DFT results

Compound, Case, Functional, Remark, Result
unsupported (111) nanosheet comprising 5 cationic layers of m-ZrO2 (P21/c), with 3 adsorbed H2O per face in a 49 Å² surface unit cell, one-shot HSE06 on r2SCAN+rVV10 orbitals and geometries, not checked against measurements; sensitive to the arrangement of H; the k-mesh can miss a band edge, depth of the bulk conduction band minimum below the mean vacuum level of the two faces 2.16 eV
Pca2_1 Hf0.5Zr0.5O2 (001) slab in vacuum (6 cation layers), "polar c axis, layer-by-layer Hf/Zr ordering, NH2⁻ and H⁺ adsorbed on the positive and negative faces respectively, each at 1 per 26 Å²", HSE06 on r2SCAN+rVV10 geometries, not checked against measurements; sensitive to the arrangement of H; the k-mesh can miss a band edge, "electron affinity from the bulk CBM at the positive polar surface 0.50 eV; electron affinity E_vac − E_C (bulk E_C, surface with negative bound polarization charge) 1.71 eV"